Calculated properties

InKSb₄ (Pnma) | r2SCAN+rVV10 | formation energy from the elements: -0.29 eV atom⁻¹